DFT (PBE) gives KAuBr2 in P-3m1 an electron effective mass of 0.32 m0.
WC predicts that tetragonal HfZrO₄ in P-4m2, tetragonal (+1.6% uniaxial strain parallel to [110]) has an electron effective mass of 0.84 m0.
DFT (PBEsol) predicts that LaBi3O8 in Cm (+1.5% biaxial strain in the (100) plane) has an electron effective mass of 1.79 m0.
r2SCAN+D3(BJ) gives Sn4SSe7 in Pm (remark: doubtful) an electron effective mass of 0.34 m0.
DFT (PBEsol) gives trigonal Ca₆Bi₃Br₂Cl in P31m, trigonal an electron effective mass of 0.22 m0.
DFT (PBEsol) gives trigonal ZrSn₂SiO₈ in P3m1, trigonal an electron effective mass of 0.74 m0.
DFT (r2SCAN) gives rhombohedral Cs₂LiLuCl₆ in R-3m, rhombohedral an electron effective mass of 1.46 m0.
DFT (PBEsol) predicts that rhombohedral ScInGa₂O₆ in R3, rhombohedral ((0001) biaxial strain, ε = +1.6%) has an electron effective mass of 0.28 m0.
PBE+D4 gives InGaAl2O6 in Cm an electron effective mass of 0.29 m0.
DFT (PBEsol) gives monoclinic KO₃Cl an electron effective mass of 1.94 m0.
DFT-LDA gives Ba4PbSn5O15 in P4/mmm (+2.25% shear strain between [100] and [001]) an electron effective mass of 0.21 m0.
DFT-LDA predicts that a two-dimensional (2D) nanosheet of HfSe₂ has an electron effective mass of 0.29 m0.
vdW-DF-C09 predicts that trigonal TiSnS₄ in P3m1, trigonal (-1.5% uniaxial strain parallel to [11-20]) (remark: doubtful: the gap is so narrow that the bands may be inverted) has an electron effective mass of 0.69 m0.
DFT-LDA gives monoclinic ScInGaN₃ in C2/m, monoclinic an electron effective mass of 0.21 m0.
DFT (PBEsol) gives cubic LiSbTe₂ in Fd-3m, cubic an electron effective mass of 0.20 m0.
PBE+D3 gives rhombohedral Ba₃Mg₂HgB₃O₉F₃ in R3, rhombohedral (remark: doubtful: the cell isn't fully relaxed) an electron effective mass of 0.75 m0.
GLLB-SC gives orthorhombic In₂SeS in Pmn2₁, orthorhombic (external pressure of 6 GPa) an electron effective mass of 0.24 m0.
MS2 gives K2P4S7 in C2/c an electron effective mass of 0.93 m0.
non-SCC DFTB+LJ (tight binding) predicts that hexagonal BN in P6₃/mmc, hexagonal ((0001) biaxial strain, ε = -0.5%) has an electron effective mass of 0.59 m0.
DFT (PBE) gives fluorite MgF₂ an electron effective mass of 0.49 m0.
DFT (PBE) gives orthorhombic MgMnF₄ in Cmmm, orthorhombic an electron effective mass of 0.52 m0.
optB88-vdW gives BaSrTi2O6 in R3m (-2.4% biaxial strain in the (0001) plane, other dimensions held) an electron effective mass of 0.77 m0.
As measured, SiO2 (amorphous) has an electron mass of 0.5 m_e (film, tunnelling effective mass, thermally grown thin oxide, Fowler-Nordheim tunnelling). PBE+D3(BJ) gives SiO2 in Fd-3m (+2.4% uniaxial strain along [001]) an electron effective mass of 1.05 m0.
DFT (PBEsol) predicts that Mg5SeTe4 in I-4 has an electron effective mass of 0.17 m0.